Calculated properties

Within vdW-DF, the neutral La vacancy (next to 2 Ir) in La5IrGa2 (Pbam, orthorhombic) (calculated in a cell of 32 atoms) is found to have an average DOS within approximately ±0.4 eV of the Fermi level of 1.075 states/eV per atom.
Within HSE06, the neutral Al vacancy (14-fold site) in Rh2CoAl3 (P4/mmm, tetragonal) (calculated in a cell of 24 atoms) is found to have an average DOS within approximately ±0.4 eV of the Fermi level of 0.208 states/eV per atom, a spin polarization ratio near the Fermi energy of -9.86 %, a total spin magnetic moment of the cell of 2.512 μ_B and a maximum local spin moment of 1.218 μ_B.
TiMoPd (P4/nmm, tetragonal) was studied in vdW-DF2, where its average DOS within approximately ±0.4 eV of the Fermi level equals 0.672 states/eV per atom.
Au incorporated on the Ru sublattice in TiRuAl5 (P4/mmm, tetragonal) (sublattice concentration 1/4) was studied in HSE06, where its average DOS within approximately ±0.4 eV of the Fermi level equals 0.306 states/eV per atom.
Within LDA, Ru5Sn7 (I4mm, tetragonal) is found to have an average DOS within approximately ±0.4 eV of the Fermi level of 0.723 states/eV per atom.
Within r2SCAN, CaPtAl (Pbcm, orthorhombic) is found to have an average DOS within approximately ±0.4 eV of the Fermi level of 0.419 states/eV per atom.
Ba incorporated on the La sublattice in LaIn2Sn (P4/mmm, tetragonal) (sublattice concentration 1/8) was studied in r2SCAN+SOC, where its average DOS within approximately ±0.4 eV of the Fermi level equals 0.483 states/eV per atom.
gamma2-Mn5Al8 (R3m) was studied in HISS, where its average DOS within approximately ±0.4 eV of the Fermi level equals 0.374 states/eV per atom, its spin polarization ratio near the Fermi energy equals -23.71 % and its maximum local spin moment equals 4.238 μ_B.
TiPt2Ga (Pmmn, orthorhombic) was studied in HISS, where its average DOS within approximately ±0.4 eV of the Fermi level equals 0.365 states/eV per atom.
A neutral Ag-on-Cu antisite in L12 AgCu3 (calculated in a cell of 32 atoms) was studied in WC, where its average DOS within approximately ±0.4 eV of the Fermi level equals 0.299 states/eV per atom.
Se incorporated on the Sb sublattice (site 2 of 2) in Sc4AsSb3 (Cmmm, orthorhombic) (sublattice concentration 1/12) was studied in HSE06, where its average DOS within approximately ±0.4 eV of the Fermi level equals 0.146 states/eV per atom.
Within r2SCAN+rVV10, Zr2Ta3Si4 (P21/c) is found to have an average DOS within approximately ±0.4 eV of the Fermi level of 0.332 states/eV per atom.
Within HSE06, Zr substituting for La in LaAg4Zn (F-43m) (1 in 4) is found to have an average DOS within approximately ±0.4 eV of the Fermi level of 0.395 states/eV per atom.
The neutral Si vacancy (9-fold site) in Co6ZrSi4 (P-6m2, hexagonal) (calculated in a cell of 33 atoms) was studied in BLYP, where its average DOS within approximately ±0.4 eV of the Fermi level equals 0.841 states/eV per atom.
Within r2SCAN, the neutral Au vacancy (site 2 of 3) in Au5Ag6Sn (Immm, orthorhombic) (calculated in a cell of 36 atoms) is found to have an average DOS within approximately ±0.4 eV of the Fermi level of 0.275 states/eV per atom.
Within HSE06, Sc2PdAg (P4/mmm, tetragonal) is found to have an average DOS within approximately ±0.4 eV of the Fermi level of 0.569 states/eV per atom.